DFT results

At the hybrid DFT (HSE06) level, W substituting for In in ZnInGaO4 (IGZO) in R3m (ordered structure, charge state +2, 1 unpaired electron) (remark: its small supercell probably lowers the symmetry) shows a distance from W to O (the 5th nearest O) of 2.03 Å, a stretching force constant between W and O (the 5th nearest O) of 6.0 eV/Å², a distance from W to O (the 6th nearest O) of 2.04 Å and a stretching force constant between W and O (the 6th nearest O) of 5.4 eV/Å².